Calculations on Ca$_3$ZnO$_4$ in #221 with DFT-r2SCAN yield a conduction-band effective mass of 0.23 mₑ.

With BLYP, we obtain for RbYTiO4 in I4mm (remark: doubtful) a conduction-band effective mass of 1.20 mₑ.

Calculations on La$_5$ScO$_9$ in #156 with AM05 yield a conduction-band effective mass of 1.76 mₑ.

With DFT-r2SCAN, we obtain for MgLiP in #189 a conduction-band effective mass of 0.31 mₑ.

Calculations on LiBiI4 in Imma (-0.5% biaxial strain in the (001) plane) with DFT-r2SCAN yield a conduction-band effective mass of 0.39 mₑ.

With rev-vdW-DF2, we obtain for Pb$_2$BiTaO$_6$ in #25 a conduction-band effective mass of 0.53 mₑ.

With DFT-PBE, we obtain for PbSi$_5$N$_8$ in #6 a conduction-band effective mass of 0.62 mₑ.

With LDA+U, we obtain for TiSn$_2$HfO$_8$ in #2 a conduction-band effective mass of 0.66 mₑ.

Calculations on Zn$_6$S$_3$SeTe$_2$ in #156 with DFT-PBE yield a conduction-band effective mass of 0.14 mₑ.

With DFT-PBE, we obtain for Mg$_2$TiSiO$_6$ in #146 a conduction-band effective mass of 2.12 mₑ.

With DFT (LDA), we obtain for Ge$_3$Si$_3$N$_8$ in #6 (-0.75% [010] uniaxial strain) (remark: doubtful) a conduction-band effective mass of 0.48 mₑ.

Calculations on GeTeO$_4$ in #65 with MS2 yield a conduction-band effective mass of 0.84 mₑ.

With AM05, we obtain for LiPb$_2$LaTi$_4$O$_{12}$ in #139 (remark: doubtful) a conduction-band effective mass of 0.61 mₑ.

Calculations on ZrO2 in Pca21 (+1% biaxial strain in the (001) plane, other dimensions held) with DFT-r2SCAN (remark: doubtful) yield a conduction-band effective mass of 1.98 mₑ.

With DFT-PBE, we obtain for Ag$_2$O$_3$ in #43 (-1.5% [001] uniaxial strain) (remark: doubtful) a conduction-band effective mass of 0.90 mₑ.

Calculations on Pb$_2$HfSnO$_6$ in #25 with DFT-r2SCAN yield a conduction-band effective mass of 0.35 mₑ.